DFT results

Within PBE, a neutral Si-on-C antisite defect in 2H-SiC in P63mc, No. 186 (under +1.5% of biaxial strain in the (0001) plane, 36-atom cell) is found to have an average outward relaxation of the first-neighbor shell around the defect of 0.251 Å and a largest host-atom relaxation distance of 0.263 Å. A neutral Cd-on-Mg antisite defect in tetragonal MgCdF4 in P4/mmm, No. 123 (24-atom cell) was studied in PBEsol, where its average outward relaxation of the first-neighbor shell around the defect equals 0.102 Å and its largest host-atom relaxation distance equals 0.104 Å. Within r2SCAN+rVV10, a neutral Te-on-Se antisite defect (site 1 of 4) in trigonal TaW3Se4Te4 in P3m1, No. 156 (36-atom cell) is found to have an average outward relaxation of the first-neighbor shell around the defect of 0.108 Å and a largest host-atom relaxation distance of 0.108 Å. A neutral Sb vacancy in Ga2AlAs2Sb in Imm2 (30-atom cell) was studied in PBEsol, where its average outward relaxation of the first-neighbor shell around the defect equals -0.507 Å and its largest host-atom relaxation distance equals 0.618 Å. Within r²SCAN, a neutral Ge vacancy in GeTi3O8 in C2/m (48-atom cell) is found to have an average outward relaxation of the first-neighbor shell around the defect of 0.192 Å and a largest host-atom relaxation distance of 0.240 Å. A neutral vacant Sn site in rhombohedral ZnSnO3 in R32, No. 155 (40-atom cell) was studied in r²SCAN, where its average outward relaxation of the first-neighbor shell around the defect equals 0.170 Å and its largest host-atom relaxation distance equals 0.296 Å. Within r²SCAN, a neutral vacant Ti site (site 3 of 3) in monoclinic HfTi5N6 in P2/m, No. 10 (24-atom cell) is found to have an average outward relaxation of the first-neighbor shell around the defect of 0.093 Å and a largest host-atom relaxation distance of 0.116 Å. Within PBEsol, a neutral vacant Ge site (site 6 of 6) in monoclinic SnSiGe2 in Pm, No. 6 (24-atom cell) is found to have an average outward relaxation of the first-neighbor shell around the defect of -0.347 Å and a largest host-atom relaxation distance of 0.556 Å. A neutral vacant Al site (site 2 of 2) in trigonal GaAl2As3 in P3m1, No. 156 (24-atom cell) was studied in r²SCAN, where its average outward relaxation of the first-neighbor shell around the defect equals -0.087 Å and its largest host-atom relaxation distance equals 0.127 Å. A neutral Ge-on-Si antisite defect (next to 1 Ge, 4 Si and 5 W) in monoclinic W2GeSi3 in P2/m, No. 10 (24-atom cell) was studied in r²SCAN, where its average outward relaxation of the first-neighbor shell around the defect equals 0.023 Å and its largest host-atom relaxation distance equals 0.030 Å. A neutral Al vacancy (site 1 of 2) in AlH3 in Pnnm (48-atom cell) was studied in PBE (remark: doubtful: the result may have an error that comes from the set-up or the analysis), where its average outward relaxation of the first-neighbor shell around the defect equals -0.619 Å. Within PBE+D3(BJ), a neutral vacant Se site in 2H-WSe2 in P63/mmc, No. 194 (24-atom cell) is found to have an average outward relaxation of the first-neighbor shell around the defect of -0.077 Å and a largest host-atom relaxation distance of 0.096 Å. Within PBEsol, a neutral vacant Fe site (next to 2 Fe and 6 Mn) in cubic Mn3Fe5 in Im-3m, No. 229 (32-atom cell) is found to have an average outward relaxation of the first-neighbor shell around the defect of -0.069 Å and a largest host-atom relaxation distance of 0.071 Å. Within PBEsol, a neutral vacant Ca site in hexagonal CaCu5 in P6/mmm, No. 191 (36-atom cell) is found to have an average outward relaxation of the first-neighbor shell around the defect of -0.054 Å and a largest host-atom relaxation distance of 0.239 Å. Within PBE, a neutral vacant La site (15-fold site) in orthorhombic La2GeSi in Amm2, No. 38 (32-atom cell) is found to have an average outward relaxation of the first-neighbor shell around the defect of -0.012 Å and a largest host-atom relaxation distance of 0.150 Å. Within LDA, a neutral Nb-on-Ta antisite defect in hexagonal TaNb2N3 in P-6m2, No. 187 (24-atom cell) is found to have an average outward relaxation of the first-neighbor shell around the defect of 0.008 Å and a largest host-atom relaxation distance of 0.009 Å. A neutral vacant Pb site in trigonal Pb2SnSe3 in P-3m1, No. 164 (24-atom cell) was studied in r²SCAN, where its average outward relaxation of the first-neighbor shell around the defect equals 0.175 Å and its largest host-atom relaxation distance equals 0.262 Å. Within PBE+D3(BJ), a neutral vacant S site (site 1 of 2) in 3R-MoS2 in R3m, No. 160 (under +1.5% of biaxial strain in the (0001) plane, 36-atom cell) is found to have an average outward relaxation of the first-neighbor shell around the defect of -0.008 Å and a largest host-atom relaxation distance of 0.077 Å. A neutral Al-on-In antisite defect in trigonal ScInAlN3 in P3m1, No. 156 (24-atom cell) was studied in PBEsol, where its average outward relaxation of the first-neighbor shell around the defect equals -0.118 Å and its largest host-atom relaxation distance equals 0.123 Å. Within PBEsol, a neutral Ga vacancy (site 2 of 2) in ScGa2AlO6 in R3 (40-atom cell) is found to have an average outward relaxation of the first-neighbor shell around the defect of 0.188 Å and a largest host-atom relaxation distance of 0.230 Å. Within PBE, a neutral Sb-on-Al antisite defect (site 2 of 3) in monoclinic Ga2Al3Sb4As in Cm, No. 8 (30-atom cell) is found to have an average outward relaxation of the first-neighbor shell around the defect of 0.255 Å and a largest host-atom relaxation distance of 0.321 Å. A neutral Cs vacancy in CsCu2Br3 in Cmcm (24-atom cell) was studied in PBE, where its average outward relaxation of the first-neighbor shell around the defect equals 0.035 Å and its largest host-atom relaxation distance equals 0.426 Å. A neutral vacant Ge site (site 2 of 4) in monoclinic Sn3Ge2 in Cm, No. 8 (30-atom cell) was studied in PBEsol, where its average outward relaxation of the first-neighbor shell around the defect equals -0.459 Å and its largest host-atom relaxation distance equals 0.744 Å. A neutral B vacancy (site 3 of 3) in hP12-WB2 in P63/mmc (48-atom cell) was studied in PBEsol, where its average outward relaxation of the first-neighbor shell around the defect equals -0.088 Å and its largest host-atom relaxation distance equals 0.088 Å. A neutral vacant Te site in tetragonal KInTe2 in I4/mcm, No. 140 (32-atom cell) was studied in r²SCAN, where its average outward relaxation of the first-neighbor shell around the defect equals -0.272 Å and its largest host-atom relaxation distance equals 0.367 Å. Within r²SCAN, a neutral vacant O site (site 3 of 4) in monoclinic LaTaO4 (24-atom cell) is found to have an average outward relaxation of the first-neighbor shell around the defect of -0.005 Å and a largest host-atom relaxation distance of 0.161 Å. Within PBE, a neutral vacant Ag site in tetragonal AgO in P42/mmc, No. 131 (32-atom cell) is found to have an average outward relaxation of the first-neighbor shell around the defect of 0.241 Å and a largest host-atom relaxation distance of 0.250 Å. A neutral Mg-on-Ga antisite (next to 2 Ga, 6 In, 2 Lu and 2 Mg) in MgLuIn3Ga3 in P-4m2 (32-atom cell) was studied in PBEsol, where its average outward relaxation of the first-neighbor shell around the defect equals 0.020 Å and its largest host-atom relaxation distance equals 0.154 Å. A neutral Se-on-Au antisite (2-fold site) in β-AuSe in C2/m (36-atom cell) was studied in PBE+D3(BJ), where its average outward relaxation of the first-neighbor shell around the defect equals 0.146 Å and its largest host-atom relaxation distance equals 0.156 Å. A neutral vacant Sb site in tetragonal Pd2InSb in P4/mmm, No. 123 (32-atom cell) was studied in PBEsol, where its average outward relaxation of the first-neighbor shell around the defect equals 0.022 Å and its largest host-atom relaxation distance equals 0.178 Å. A neutral Sc-on-Al antisite defect in tetragonal ScAlN2 in P4/mmm, No. 123 (32-atom cell) was studied in PBEsol, where its average outward relaxation of the first-neighbor shell around the defect equals 0.075 Å and its largest host-atom relaxation distance equals 0.086 Å. A neutral vacant S site (next to 3 Hf) in trigonal HfSnS2Se2 in P3m1, No. 156 (24-atom cell) was studied in PBE+D3(BJ), where its average outward relaxation of the first-neighbor shell around the defect equals 0.076 Å and its largest host-atom relaxation distance equals 0.076 Å.